HSE06 with spin–orbit coupling run on Sb for Si in plane 3 (site 4, with 4 Si as neighbours) at a contact of amorphous Ti0.50Si0.50 on Si, sample 14 finished: segregation energy E_seg from the bulk = -0.75 eV, electron injection barrier shift = -0.110 eV
r2SCAN (VASP, relaxed, force limit: 0.015) run on silicon migration pathway O–Si(IV)–O at the interface between (111) silicon and SiO2 (model A, around site 16, 139° and 152° Si–O–Si angles) finished: diffusion barrier = 2.45 eV
the mean of r2SCAN and BEEF-vdW run on oxygen on Re(0001), after 3 L of O2 at 200 K (remark: a saddle wasn't confirmed) finished: adsorption energy of the last-adsorbed oxygen atoms = -3.14 eV, average O adsorption energy = -3.34 eV
PET-MAD (a learned potential) run on Σ27(115) CSL boundary in copper with O substituted for the loosely packed Cu atom in the 3-fold cell finished: segregation energy per point defect = 0.0400 eV, excess volume = 0.547 Å